With optB88-vdW//rev-vdW-DF2, we obtain for AlH(CH3)2* + TaBr5* -> AlH(CH3)2Br* + TaBr4* on Al-terminated Al3Ta (110) (remark: the same calculation in rev-vdW-DF2 missed its lab check; further bonds break past the saddle) a barrier height from the separately adsorbed reactants of 0.20 eV. With rev-vdW-DF2, we obtain for the reaction RhCl(PF3)2* + AlCl2* → Rh(PF3)2* + AlCl3* on Al/Rh-terminated RhAl(110) (remark: this method missed its lab check; a lower minimum lies just before the saddle; the top lies below the separated reactants or products) a barrier height from the separately adsorbed reactants of -0.09 eV. With rev-vdW-DF2, we obtain for the reaction MoO2(NH2)Cl2* + H* → MoO2(NH2)Cl* + HCl* on Mo/N-terminated β-Mo2N(001) (remark: this method missed its lab check; close to its periodic image, so may depend on the cell's size; only an estimate, as no saddle converged) a barrier height from the separately adsorbed reactants of 1.69 eV. With optB88-vdW//rev-vdW-DF2, we obtain for the surface reaction NH3(ads) + F(ads) → NH2(ads) + HF(ads) on Ir(111) bearing 7.8 preadsorbed F per nm² (1.03 nm² of surface per periodic cell) (remark: the same calculation in rev-vdW-DF2 missed its lab check on clean surfaces' barriers; a lower path, on which other bonds change too, may exist) a barrier height from the separately adsorbed reactants of 1.80 eV and a transition-state energy relative to that on the clean surface, both referenced to the gas phase of -0.37 eV. With RPBE//rev-vdW-DF2, we obtain for the reaction Rh(acac)* + O* → Rh(CH3C(O)CHC(CH2)O)* + OH* on Rh(211) (acac: acetylacetonate) a barrier height from the separately adsorbed reactants of 1.45 eV. With r2SCAN+rVV10//rev-vdW-DF2, we obtain for the reaction Ni(tmeda)Cl* + Al(CH3)3Cl* → Ni(tmeda)(CH3)Cl* + Al(CH3)2Cl* on Al/Ni-terminated NiAl(110) (tmeda: tetramethylethylenediamine) (remark: the same calculation in rev-vdW-DF2 missed its lab check; the barrier may be far too high, as the path may not begin at the reactant's lowest pose; only an estimate, as no saddle converged; further bonds break past the saddle) a barrier height from the separately adsorbed reactants of 2.47 eV. With r2SCAN+rVV10//rev-vdW-DF2, we obtain for the reaction Ni(tmeda)Cl2* + SiI3* → Ni(tmeda)Cl* + SiClI3* on Si-terminated NiSi2(111) (tmeda: tetramethylethylenediamine) (remark: the same calculation in rev-vdW-DF2 missed its lab check; the path may rise further; only an estimate, as no saddle converged) a barrier height from the separately adsorbed reactants of 1.00 eV. Calculations on the reaction H2* + F* → HF* + H* on Si-terminated hexagonal MoSi2(10-11) with r2SCAN+rVV10//rev-vdW-DF2 (remark: the same calculation in rev-vdW-DF2 missed its lab check; DFT didn't follow the whole path) yield a barrier height from the separately adsorbed reactants of 1.32 eV. Calculations on the reaction AlH3F* + TiF3* → TiHF3* + AlH2F* on Al-terminated γ-TiAl(110) with RPBE//rev-vdW-DF2 (remark: a bond is so stretched that an adsorbate may be little more than its pieces; may include the slab's own magnetism; the barrier may be far too high, as the path may not begin at the reactant's lowest pose; the path may not begin at the reactant's pose) yield a barrier height from the separately adsorbed reactants of 0.66 eV. With optB88-vdW//rev-vdW-DF2, we obtain for the reaction Ni(acac)* + H* → Ni* + Hacac* on Ni(111) (Hacac: acetylacetone (enol), acac: acetylacetonate) (remark: the same calculation in rev-vdW-DF2 missed its lab check; the saddle is only one stage's, and another may be higher; DFT didn't follow the whole path) a barrier height from the separately adsorbed reactants of 1.36 eV. Calculations on the reaction Zr(N(CH3)2)2* + H* → Zr(N(CH3)2)* + HN(CH3)2* on Si-terminated ZrSi2(021) (axes c < a < b) with RPBE//rev-vdW-DF2 (remark: the saddle is only one stage's, and another may be higher; DFT didn't follow the whole path) yield a barrier height from the separately adsorbed reactants of 1.03 eV. Calculations on the reaction Ru(CH2CHCH2)2(cod)* + O* → Ru(CH2CHCH2)(CH2CCH2)(cod)* + OH* on Ru(0001) (cod: 1,5-cyclooctadiene) with RPBE//rev-vdW-DF2 yield a barrier height from the separately adsorbed reactants of 1.40 eV. With r2SCAN+rVV10//rev-vdW-DF2, we obtain for CH2C(O)CHC(C)O* + O* -> CHC(O)CHC(C)O* + OH* on Mo (111) (remark: the same calculation in rev-vdW-DF2 missed its lab check) a barrier height from the separately adsorbed reactants of 1.45 eV. With optB88-vdW//rev-vdW-DF2, we obtain for the RuHCl(CO)3* + H* -> RuCl(CO)3* + H2* step on the Al-terminated RuAl(100) slab (remark: the same calculation in rev-vdW-DF2 missed its lab check) a barrier height from the separately adsorbed reactants of 1.25 eV. Calculations on the reaction Co(tmeda)Cl2* + Si* → Co(tmeda)Cl* + SiCl* on Si-terminated CoSi2(111) (tmeda: tetramethylethylenediamine) with r2SCAN+rVV10//rev-vdW-DF2 (remark: the same calculation in rev-vdW-DF2 missed its lab check; only an estimate, as no saddle converged) yield a barrier height from the separately adsorbed reactants of 0.22 eV. Calculations on the reaction Al(CH3CH(CH2)CH3)3* + CoCl2* → Al(CH3CH(CH2)CH3)3Cl* + CoCl* on Al/Co-terminated CoAl(110) with optB88-vdW//rev-vdW-DF2 (remark: the same calculation in rev-vdW-DF2 missed its lab check; the program warned about an electronic state; only an estimate, as no saddle converged; the top lies below the separated reactants or products) yield a barrier height from the separately adsorbed reactants of -0.07 eV. Calculations on CoCl2* + SiH3* → CoCl* + SiH3Cl* on CoSi(100) (Co/Si termination) with r2SCAN+rVV10//rev-vdW-DF2 (remark: the same calculation in rev-vdW-DF2 missed its lab check; the energy of spin polarization is rev-vdW-DF2's; the slab's lower magnetic state isn't used) yield a barrier height from the separately adsorbed reactants of 1.13 eV. Calculations on CH2CH* + O* -> C2H2* + OH* on W (110) with optB88-vdW//rev-vdW-DF2 (remark: the same calculation in rev-vdW-DF2 missed its lab check; a lower path, on which other bonds change too, may exist) yield a barrier height from the separately adsorbed reactants of 1.40 eV. With optB88-vdW//rev-vdW-DF2, we obtain for the reaction Rh(acac)3* + H* → Rh(acac)2* + Hacac* on Si-terminated MnP-type RhSi(011) (axes b < a < c) (Hacac: acetylacetone (enol), acac: acetylacetonate) (remark: the same calculation in rev-vdW-DF2 missed its lab check; the path may rise further; only an estimate, as no saddle converged) a barrier height from the separately adsorbed reactants of 0.91 eV. Calculations on H2* + F* → HF* + H* on the Si-terminated IrSi(011) surface (b < a < c) with r2SCAN+rVV10//rev-vdW-DF2 (remark: the same calculation in rev-vdW-DF2 missed its lab check) yield a barrier height from the separately adsorbed reactants of 1.44 eV. Calculations on the step in which adsorbed Ir(CH3)F5 and adsorbed H react to give adsorbed IrF5 and adsorbed CH4 on Al/Ir-terminated IrAl(110) with optB88-vdW//rev-vdW-DF2 (remark: the same calculation in rev-vdW-DF2 missed its lab check; only an estimate, as no saddle converged) yield a barrier height from the separately adsorbed reactants of 1.17 eV. Calculations on ScCl3* + AlI2* → AlClI2* + ScCl2* on Al3Sc(111) (Al/Sc termination) with rev-vdW-DF2 (remark: this method missed its lab check; the barrier may be too low, as DFT didn't follow the whole path; the top lies below the separated reactants or products) yield a barrier height from the separately adsorbed reactants of 0.51 eV. With r2SCAN+rVV10//rev-vdW-DF2, we obtain for the step in which adsorbed Ti(NH2)Br3 and adsorbed H react to give adsorbed Ti(NH2)Br2 and adsorbed HBr on N/Ti-terminated TiN(100) (remark: the same calculation in rev-vdW-DF2 missed its lab check; freeing the products takes more than this barrier; only an estimate, as no saddle converged; a reactant or product has no intact minimum) a barrier height from the separately adsorbed reactants of 2.40 eV. Calculations on the reaction SiF* + H* → HF* + Si* on Si-terminated tetragonal WSi2(112) with rev-vdW-DF2 (remark: this method missed its lab check; the surface itself rearranges) yield a barrier height from the separately adsorbed reactants of 1.95 eV. With r2SCAN+rVV10//rev-vdW-DF2, we obtain for the reaction Cu(Cp)* + H* → Cu* + CpH* on Al-terminated θ-CuAl2(001) (remark: the same calculation in rev-vdW-DF2 missed its lab check; the saddle is only one stage's, and another may be higher; DFT didn't follow the whole path) a barrier height from the separately adsorbed reactants of 0.88 eV. With r2SCAN+rVV10//rev-vdW-DF2, we obtain for the reaction Sc(acac)2* + H* → Sc(acac)* + Hacac* on Sc/Si-terminated ScSi(010) (axes c < a < b) (Hacac: acetylacetone (enol), acac: acetylacetonate) (remark: the same calculation in rev-vdW-DF2 missed its lab check; the program warned about an electronic state; the saddle is only one stage's, and another may be higher; DFT didn't follow the whole path) a barrier height from the separately adsorbed reactants of 3.43 eV. Calculations on CH2C* + O* -> CHC* + OH* on Pt (111) with rev-vdW-DF2 (remark: this method missed its lab check) yield a barrier height from the separately adsorbed reactants of 1.47 eV. Calculations on CHCHCHCHCO* + O* -> CCHCHCHCO* + OH* on Co (0001) with RPBE//rev-vdW-DF2 yield a barrier height from the separately adsorbed reactants of 1.15 eV. Calculations on the reaction TiCpCl3* + Al(CH3)2* → TiCpCl2* + Al(CH3)2Cl* on Al-terminated Al3Ti(110) with rev-vdW-DF2 (remark: this method missed its lab check; a lower minimum lies just before the saddle; further bonds break past the saddle; the top lies below the separated reactants or products) yield a barrier height from the separately adsorbed reactants of -0.10 eV. Calculations on the reaction Ta(N(CH3)2)3(NH)* + H* → Ta(N(CH3)2)2(NH)* + HN(CH3)2* on N-terminated ε-TaN(10-11) with RPBE//rev-vdW-DF2 (remark: the saddle is only one stage's, and another may be higher; a much lower path may exist; DFT didn't follow the whole path) yield a barrier height from the separately adsorbed reactants of 2.02 eV. With rev-vdW-DF2, we obtain for the reaction NbCp2* + H* → Nb(Cp)* + CpH* on Si-terminated NbSi2(10-12) (remark: this method missed its lab check; a lower path, on which other bonds change too, may exist; the barrier may be far too high, as the path may not begin at the reactant's lowest pose; only an estimate, as no saddle converged) a barrier height from the separately adsorbed reactants of 1.45 eV.